Task: estimate the r2SCAN + SOC result for Ti2Fe3Ir [P6_3/mmc, #194].
Answer: magnetocrystalline anisotropy constant 0.98 MJ/m³, magneto-crystalline anisotropy energy E_MCA 0.17 meV per magnetic atom, magnetic anisotropy field H_K 3.3 T, hardness parameter κ 1.49 and BH_max limit 111 kJ/m³

Task: estimate the r2SCAN + SOC result for Co2Te3 [R-3c, #167].
Answer: magnetocrystalline anisotropy constant 0.85 MJ/m³, magneto-crystalline anisotropy energy E_MCA 0.28 meV per magnetic atom, magnetic anisotropy field H_K 9.8 T, hardness parameter κ 4.73 and BH_max limit 9 kJ/m³

Task: estimate the r2SCAN + SOC result for Y2MnIr3Si4 [P-4m2].
Answer: magnetocrystalline anisotropy constant -3.42 MJ/m³ and magneto-crystalline anisotropy energy E_MCA -3.6 meV per magnetic atom

Task: estimate the r2SCAN + SOC result for ScFe2C2 [Fddd].
Answer: magnetocrystalline anisotropy constant 0.15 MJ/m³ and magneto-crystalline anisotropy energy E_MCA 0.024 meV per magnetic atom

Q: What does r2SCAN + SOC give for Fe6Ga2Al [C2/m]?
A: The magnetocrystalline anisotropy constant is 0.27 MJ/m³, the magneto-crystalline anisotropy energy E_MCA is 0.031 meV per magnetic atom, the magnetic anisotropy field H_K is 0.43 T, the hardness parameter κ is 0.37 and the BH_max limit is 388 kJ/m³.

Task: estimate the r2SCAN + SOC result for Co2MoGa [P4/mmm].
Answer: magnetocrystalline anisotropy constant 0.30 MJ/m³ and magneto-crystalline anisotropy energy E_MCA 0.047 meV per magnetic atom

Task: estimate the r2SCAN + SOC result for La3MnAl3Ge2 [P-62m, #189].
Answer: magnetocrystalline anisotropy constant 0.0072 MJ/m³ and magneto-crystalline anisotropy energy E_MCA 0.0092 meV per magnetic atom

Q: What does r2SCAN + SOC give for Fe3GaAs [P-6m2, #187]?
A: The magnetocrystalline anisotropy constant is 0.42 MJ/m³, the magneto-crystalline anisotropy energy E_MCA is 0.061 meV per magnetic atom, the magnetic anisotropy field H_K is 0.84 T, the hardness parameter κ is 0.58 and the BH_max limit is 311 kJ/m³.

Q: What does r2SCAN + SOC give for Fe14IrGe [Cmmm]?
A: The magnetocrystalline anisotropy constant is 0.85 MJ/m³, the magneto-crystalline anisotropy energy E_MCA is 0.073 meV per magnetic atom, the magnetic anisotropy field H_K is 0.93 T, the hardness parameter κ is 0.45 and the BH_max limit is 1013 kJ/m³.

Task: estimate the r2SCAN + SOC result for FePt6In [P4/mmm, #123].
Answer: magnetocrystalline anisotropy constant 0.27 MJ/m³ and magneto-crystalline anisotropy energy E_MCA 0.21 meV per magnetic atom

Q: What does r2SCAN + SOC give for MnTa2Se6 [C2/m, #12]?
A: The magnetocrystalline anisotropy constant is 0.11 MJ/m³ and the magneto-crystalline anisotropy energy E_MCA is 0.13 meV per magnetic atom.

Task: estimate the r2SCAN + SOC result for LaCoAg [Pmma].
Answer: magnetocrystalline anisotropy constant 0.11 MJ/m³ and magneto-crystalline anisotropy energy E_MCA 0.048 meV per magnetic atom

Task: estimate the r2SCAN + SOC result for RbGd2F7 [Cmmm].
Answer: magnetocrystalline anisotropy constant 0.16 MJ/m³ and magneto-crystalline anisotropy energy E_MCA 0.090 meV per magnetic atom

Q: What does r2SCAN + SOC give for Fe2VGe [Fm-3m, #225]?
A: The magnetocrystalline anisotropy constant is -0.71 MJ/m³ and the magneto-crystalline anisotropy energy E_MCA is -0.11 meV per magnetic atom.

Task: estimate the r2SCAN + SOC result for K3Gd(PO4)2 [P2_1/m, #11].
Answer: magnetocrystalline anisotropy constant 0.073 MJ/m³ and magneto-crystalline anisotropy energy E_MCA 0.090 meV per magnetic atom

Task: estimate the r2SCAN + SOC result for MnFe2Ni [I4/mmm].
Answer: magnetocrystalline anisotropy constant 1.45 MJ/m³, magneto-crystalline anisotropy energy E_MCA 0.14 meV per magnetic atom, magnetic anisotropy field H_K 7.0 T, hardness parameter κ 2.59 and BH_max limit 54 kJ/m³

Task: estimate the r2SCAN + SOC result for Sc5TiZn4 [P4/mmm].
Answer: magnetocrystalline anisotropy constant 0.0064 MJ/m³ and magneto-crystalline anisotropy energy E_MCA 0.0077 meV per magnetic atom

Task: estimate the r2SCAN + SOC result for TiNi2Pd6 [C2/m, #12].
Answer: magnetocrystalline anisotropy constant 0.033 MJ/m³ and magneto-crystalline anisotropy energy E_MCA 0.013 meV per magnetic atom

Task: estimate the r2SCAN + SOC result for NbMn4Pt15 [P4/mmm, #123].
Answer: magnetocrystalline anisotropy constant -0.32 MJ/m³ and magneto-crystalline anisotropy energy E_MCA -0.15 meV per magnetic atom

Q: What does r2SCAN + SOC give for Sc2ZrTiO [P4/mmm, #123]?
A: The magnetocrystalline anisotropy constant is -0.068 MJ/m³ and the magneto-crystalline anisotropy energy E_MCA is -0.037 meV per magnetic atom.

Task: estimate the r2SCAN + SOC result for La3MnPt8 [R3m, #160].
Answer: magnetocrystalline anisotropy constant 0.093 MJ/m³ and magneto-crystalline anisotropy energy E_MCA 0.13 meV per magnetic atom

Task: estimate the r2SCAN + SOC result for Sc2FeRu4RhB2 [P4/mbm].
Answer: magnetocrystalline anisotropy constant -1.06 MJ/m³ and magneto-crystalline anisotropy energy E_MCA -0.85 meV per magnetic atom

Task: estimate the r2SCAN + SOC result for D023 MnPd3.
Answer: magnetocrystalline anisotropy constant 0.64 MJ/m³ and magneto-crystalline anisotropy energy E_MCA 0.24 meV per magnetic atom

Task: estimate the r2SCAN + SOC result for MnCo2Zn2 [R-3m, #166].
Answer: magnetocrystalline anisotropy constant -0.19 MJ/m³ and magneto-crystalline anisotropy energy E_MCA -0.025 meV per magnetic atom

Task: estimate the r2SCAN + SOC result for Hf3ZrCo2 [Fmm2, #42].
Answer: magnetocrystalline anisotropy constant 0.28 MJ/m³ and magneto-crystalline anisotropy energy E_MCA 0.094 meV per magnetic atom

Task: estimate the r2SCAN + SOC result for V2Pd9Bi [P4/mmm, #123].
Answer: magnetocrystalline anisotropy constant 2.57 MJ/m³ and magneto-crystalline anisotropy energy E_MCA 1.5 meV per magnetic atom

Task: estimate the r2SCAN + SOC result for CrGeSe3 [R-3, #148].
Answer: magnetocrystalline anisotropy constant -0.0092 MJ/m³ and magneto-crystalline anisotropy energy E_MCA -0.0064 meV per magnetic atom

Q: What does r2SCAN + SOC give for CrVTe4 [C2/m, #12]?
A: The magnetocrystalline anisotropy constant is 0.13 MJ/m³ and the magneto-crystalline anisotropy energy E_MCA is 0.061 meV per magnetic atom.

Q: What does r2SCAN + SOC give for Ra3Fe2O8 [R-3m, #166]?
A: The magnetocrystalline anisotropy constant is -0.078 MJ/m³ and the magneto-crystalline anisotropy energy E_MCA is -0.053 meV per magnetic atom.

Task: estimate the r2SCAN + SOC result for BaCaVF6 [P-31c].
Answer: magnetocrystalline anisotropy constant 0.0043 MJ/m³ and magneto-crystalline anisotropy energy E_MCA 0.0042 meV per magnetic atom

Q: What does r2SCAN + SOC give for K2PbMnBr6 [R-3, #148]?
A: The magnetocrystalline anisotropy constant is 0.0042 MJ/m³ and the magneto-crystalline anisotropy energy E_MCA is 0.0086 meV per magnetic atom.

Task: estimate the r2SCAN + SOC result for NbCoRh [Ima2].
Answer: magnetocrystalline anisotropy constant 0.21 MJ/m³ and magneto-crystalline anisotropy energy E_MCA 0.054 meV per magnetic atom